HSE06 + one-dimensional multiphonon theory gives a Fe substitutional on Zn in ZnO (net spin 5 μB at charge +1 and 4 μB at charge 0) (remark: other routes probably dominate; such values missed their lab check badly, and real capture can be far faster) a σ_p(T = 150 K) for direct multiphonon capture of a hole at a defect of charge 0 of 6.4e-24 cm², a σ_p(T = 450 K) for direct multiphonon capture of a hole at a defect of charge 0 of 1.7e-22 cm², a direct multiphonon hole capture coefficient at 300 K for the defect in charge state 0 of 2.3e-16 cm³/s and an activation energy of the hole capture cross section near 300 K for charge state 0 of 0.10 eV.